Computed values

1. glassy Si₂N₂O, one He atom, at the migration bottleneck of one glass model, inside a ring with 6 Si, 5 N and 1 O members, centred 1.97 Å from the nearest atom before gas insertion, tightest contact 2.09 Å from guest He to host O: PBE0-D3(BJ) on r2SCAN+rVV10 geometries (remark: not checked against measurements; a learned potential made the glass) barrier to permeation (highest point of the easiest path through the glass, relative to the free gas) 0.68 eV, barrier to diffusion (highest point of the easiest path through the glass, relative to the lowest site) 0.74 eV